First-principles data

triclinic NaPSe3(1 0 0) slab (P-1), 11.8 Å film | GGA-PBEsol | ionization potential 5.5 eV
eta-Ti3N2(11-20) slab (R-3m), 4.5 Å film | GGA-PBEsol | work function 3.2 eV
rhombohedral AgNaF2 (R-3m) | r²SCAN | lattice constant a 3.241 Å | lattice constant c 19.73 Å
monoclinic Sn2Ag4Au3 (C2/m), neutral gold vacancy (next to 6 Ag, 3 Au and 3 Sn), 36-atom cell, from the pure elements | PET-OMAD-S (machine-learned potential) | formation energy 0.5 eV
tetragonal WRb2ClBr5 (I4mm), neutral bromine vacancy (site 1 of 2), 36-atom cell | rMS-RPBEl (remark: doubtful: a missing or small moment may come from starting with too little spin, or none) | density of states within about 0.4 eV of the Fermi level 0.867 states/eV per atom
Zr4Zn2S (C2/m) | PET-OMat-S (machine-learned potential) | volume 20 Å³ per atom
PrAgSb2 (P4/nmm) | GGA-PBEsol | volume 24 Å³ per atom
tetragonal Re4YSi2(0 0 1) slab (P42/mnm), 6.2 Å film | GGA-PBEsol | surface energy 3.1 J/m²
monoclinic Lu4Te2SeS (P2/m) | r²SCAN | volume 24 Å³ per atom
hexagonal Ni3Co(11-20) slab (P-6m2), 4.9 Å film | HSEsol (remark: doubtful: it includes the strain energy of another functional's geometry) | surface energy 2.0 J/m²
MnCo2Sn (Fm-3m), Rh substituting for Co, 1 in 16 | LDA | density of states within about 0.4 eV of the Fermi level 0.523 states/eV per atom | net spin moment of the cell 40.17 μB | largest spin moment on one atom 3.073 μB
tetragonal Zn2AuY3(1 1 0) slab (P4/mmm), 5.0 Å film | PET-OMat-S (machine-learned potential) | surface energy 0.9 J/m²
tetragonal ZnNi5Sc4(1 1 0) slab (P4/mmm), 4.4 Å film | HSE06 | theoretical band gap 0.0 eV
Pb6S2Se3Te (P-1) | HSE12 | theoretical widest gap near the Fermi level 0.903 eV | theoretical gap between filled and empty levels 0.903 eV
tetragonal In2Mg2Co (P4/mmm) | rVV10 | formation energy 0.2 eV per atom
hexagonal InCuSc (P63/mmc), niobium at the scandium position, 1 in 12 | GGA-PBEsol | density of states within about 0.4 eV of the Fermi level 0.649 states/eV per atom
ScNaK2F6, (100) slab, about 12 Å thick, with Cl for the outermost F | HISS | theoretical smallest direct gap 6.484 eV
Co7Nb2, (001) slab, about 12 Å thick, with Cu for the outermost Co | HSE12s | net magnetic moment 0.9 μB per atom
orthorhombic ZnCo2Y2(1 0 0) slab (Immm), 4.0 Å film | r²SCAN | mean distance to the nearest neighbour 2.430 Å | distance between the film's outermost nuclei 2.660 Å | shortest distance between two atoms 2.213 Å
rhombohedral AlGa2InO6 (R-3), neutral aluminum vacancy, 40-atom cell, from the pure elements | MACE-MPA-0+D3(BJ) (machine-learned potential) | formation energy 12.0 eV
tetragonal Ga5InP6 (P-4m2), neutral gallium vacancy (site 1 of 3), 24-atom cell, from the pure elements | WC (remark: doubtful: it includes the strain energy of another functional's geometry) | formation energy 4.3 eV
cubic Mn2NbHf(1 1 0) slab (Fm-3m), 6.5 Å film | r²SCAN | density of states within about 0.2 eV of the Fermi level 0.873 states/eV per atom | spin polarisation near the Fermi level -41.99 % | largest spin moment on one atom 2.863 μB
tetragonal PdCo2Ti2(1 0 1) slab (P4/mbm), 6.6 Å film | r²SCAN | mean distance to the nearest neighbour 2.366 Å | distance between the film's outermost nuclei 5.982 Å | shortest distance between two atoms 2.250 Å
MnNi5, (10-10) film, about 7 Å thick ({11-20} on the underlying hexagonal axes), with Co for the outermost Ni | HSE06 | net magnetic moment 1.7 μB per atom
CdZn4Te5 (I-4) | PET-OMat-S (machine-learned potential) | elastic constant C44 26.69 GPa | Poisson's ratio (Hill average) 0.296 | longitudinal speed of sound in a polycrystal 3.499 km/s | transverse speed of sound in a polycrystal 1.883 km/s | elastic Debye temperature 199.6 K
HfSe (P63/mmc), neutral Se vacancy, 36-atom cell, Se-rich | r²SCAN | formation energy 3.9 eV
Y3PtIn3Sn2, (10-10) film, about 13 Å thick (on the ordered crystal's own axes), with Pb for the outermost Sn | GGA-PBEsol | work function 3.5 eV
CaIrInGa2Al (Pmma), Sr substituting for Ca, 1 in 4 | GGA-PBEsol | density of states within about 0.4 eV of the Fermi level 0.273 states/eV per atom
Pb2Sn4Se5Te (P3m1) | HSE06 | theoretical widest gap near the Fermi level 0.449 eV | theoretical gap between filled and empty levels 0.449 eV
Ta4IrCo (P4/mcc) | r2SCAN-L (remark: doubtful: it includes the strain energy of another functional's geometry) | formation energy -0.3 eV per atom
monoclinic Ge3As2P (C2/m) | HSE06+D3(BJ) | mean electron effective mass 0.38 electron masses
Cs2NbSeCl5 (I4mm), (100) surface, 14.6 Å film | HSE12 | electron affinity 4.0 eV